Computed values

Cu2HgGeSe3Te (Cm) (+1.2% uniaxial strain along [010]) was studied in PET-MAD-S 1.6 (machine-learned potential), where its strain energy equals 0.612 meV per atom and its applied uniaxial stress (σ > 0 for tension) equals 0.680 GPa. Within LDA, cubic intermetallic Co7Sn (Fm-3m, #225) (+2.4% strain applied along the [110] axis) is found to have a strain energy of 4.284 meV per atom and an applied uniaxial stress (σ > 0 for tension) of 5.149 GPa. Within r2SCAN, vacancy-ordered double perovskite Cs2PtI6 (+1.5% (111) biaxial strain, out-of-plane dimension fixed) is found to have a strain energy of 1.275 meV per atom and an average of the two in-plane principal stresses (tension taken as positive) of 0.330 GPa. Fe4PtNi (P6/mmm) (+2% biaxial strain in the (0001) plane, other dimensions held) was studied in EAM (force field), where its strain energy equals 11.80 meV per atom and its average of the two in-plane principal stresses (tension taken as positive) equals 7.704 GPa.